Sc in place of one Si atom 0.6 Å below the Ni-terminated δ-Ni2Si(100) surface (axes b < a < c) was studied in rev-vdW-DF2 (remark: this method missed its lab check on pure metals; the clean slab may be magnetic), where its substitutional energy of Sc at the Si site (μ_Sc and μ_Si from the pure solids) equals 0.61 eV.
The recoil ejection of S from the surface of initially clean Mo(100) surface with S at a coverage of 15.2 × 10¹⁴ cm⁻² (one trajectory with 6.365 eV imparted along the outward normal to the topmost atom, S, held to the surface by 3 S-Mo bonds, 0.79 nm² surface cell at 0 K) was studied in r2SCAN molecular dynamics, where its restoring force on S at 8.87 fs equals 4.03 eV/Å, its restoring force on S at 19.84 fs equals 3.83 eV/Å, its restoring force on S at 35.14 fs equals 1.85 eV/Å, its restoring force on S at 56.75 fs equals 0.81 eV/Å and its restoring force on S at 82.22 fs equals 0.39 eV/Å.
Within RPBE//r2SCAN+rVV10, the reaction O-B(OiPr)2* + H2O → O-B(OH)(OiPr)* + iPrOH (co-reactant's ligand exchange; following O-H* + B(OiPr)3 → O-B(OiPr)2* + iPrOH; the grafted B is bonded to one O of the surface) on α-cristobalite SiO2(101) with 4.9 single silanols per nm² (1.63 nm² cell) (remark: not checked against measurements) is found to have a reactant E_ad (negative for exothermic adsorption) of -0.18 eV, a final-state energy with the by-product desorbed, referenced to the isolated reactants of -0.06 eV, a reaction energy ΔE at the best site sampled, with reactants and products at infinite separation of -0.23 eV, an energy of the adsorbed products relative to the separated reactants, prior to desorption of -0.23 eV and a volatile by-product desorption energy of 0.17 eV.
An O atom (neighbours Ga at 1.86 Å (which has 4 O), Zn at 2.07 Å (4 O), Zn at 2.19 Å (4 O), In at 2.20 Å (5 O); 2.89 Å from the defect) at an O vacancy (charge 0; the missing O was bonded to 1 In, 1 Ga and 2 Zn; nearest metals Zn at 1.8 Å, In at 1.9 Å, Zn at 1.9 Å, Ga at 2.5 Å and Zn at 3.4 Å) in amorphous In-Ga-Zn oxide (In:Ga:Zn = 1:1:2) (1 eV broadening, energy scale calibrated to ZnO's measured peak) was studied in r2SCAN with a full core hole (remark: such values missed their lab check; a learned potential made the glass), where its onset energy of the oxygen K-edge NEXAFS spectrum at the 0.25 Mb level equals 532.33 eV, its O K-edge absorption centroid position in the 528–548 eV window equals 537.92 eV, its O K-edge XAS peak position (1st of 2 peaks) equals 533.8 eV and its energy of the 2nd of 2 peaks in the O K-edge XANES equals 535.6 eV.
Within r2SCAN on HSE06 geometries, a complex of substitutional Bi and substitutional C in Ge (at the measured lattice, charge 0, spin 1/2, about C3v symmetry, nucleus: Ge with 4 Ge at 2.45 Å, 8.37 Å from the atom with the most spin, mean of 3 alike) (remark: the isotropic part lacks core polarization) is found to have an isotropic component of the germanium-73 hyperfine tensor of -11.9 MHz and a ⁷³Ge anisotropic hf coupling A_aniso (A∥ = A_iso + 2A_aniso) of -0.65 MHz.
A complex of an In atom occupying a Hf lattice site and a N atom occupying an O lattice site in monoclinic HfO2 in P21/c (lowest-energy structure taken separately for each charge) was studied in DFT-HSE06 (remark: not checked against measurements), where its lowest principal value of the elastic dipole tensor for q = +4, E_F = E_VBM (positive = expansive) equals 9.4 eV, its intermediate principal value of the elastic dipole tensor (positive = expansive) for charge state +4, Fermi level at the VBM equals 21.3 eV and its maximum eigenvalue of the elastic dipole tensor P_ij for q = +4 and E_F = E_VBM (positive = expansive) equals 24.4 eV.
Within LAK ΔSCF on r2SCAN geometries, a Ga atom (with a share of the trapped electrons; neighbours O at 1.86, 1.90 and 1.98 Å; nearest metal Ga at 2.43 Å; 1.47 Å from the defect) at an O vacancy (charge 0; the missing O was bonded to 2 Ga and 1 Zn; nearest metals Ga at 1.5 Å, Ga at 1.6 Å, Zn at 2.4 Å, Ga at 3.3 Å and Zn at 3.5 Å) in amorphous 1:3:6 indium-gallium-zinc oxide (remark: not checked against measurements; a learned potential made the glass) is found to have a Ga 2p binding energy relative to the average for gallium in the defect-free film of -0.10 eV.
Within HSE06-D3//r2SCAN+rVV10, pyridine adsorbed on bare amorphous Al2O3 (molecularly adsorbed at 0.90 per nm²) (remark: not checked against measurements; one small patch, and a learned potential made the glass; a bond of the surface opens) is found to have an adsorption energy (negative if bound) of -1.87 eV.